Simulation summary

compound & symmetry & case & functional & cell volume per atom [Å3/atom] \\
\hline
Mg1 N1 Se3 & No. 148 & - & DFT-LDA & 19.6 \\
Hf1 Te6 Ti1 Zr1 & No. 8 & - & r2SCAN+D3(BJ) & 29.6 \\
Be1 Cd5 Se4 Te2 & No. 156 & - & GGA-PBEsol & 28.3 \\
AuCu5 & Pmmn & -1.5% uniaxial strain along [001] & GGA-PBEsol & 12.3 \\